DFT results

Crystal & Space group & Functional & Remark & Magnetic moment [μB per atom] \\
\hline
Sc$_2$In$_4$O$_9$ & #165 & HSE06 & - & 0.00 \\
La4AgTe3 & P2/c & r2SCAN & - & 0.00 \\
BaPd4Sn2 & I4/mcm & r2SCAN & - & 0.00 \\
Sm$_3$MgMn$_4$Si$_4$ & #99 & r2SCAN & 4f moments left out & 0.00 \\
Mg$_4$Se$_3$S & #160 & HSE06 & - & 0.00 \\
RbLiMnTe$_2$ & #119 & r²SCAN+rVV10 & - & 0.00 \\
Sr$_2$Ti$_6$O$_{11}$N$_2$ & #12 & r²SCANh & - & 0.00 \\
CsCd$_4$P$_3$ & #123 & r²SCAN+rVV10 & - & 0.00 \\
Lu$_6$PtBi$_2$ & #189 & r2SCAN & - & 0.40 \\
Na12LiTl6 & R-3 & r²SCAN+rVV10 & - & 0.00 \\
ZrVAs & I4/mmm & r2SCAN & - & 0.00 \\
Ca$_3$Au$_4$ & #148 & r²SCAN+rVV10 & - & 0.00 \\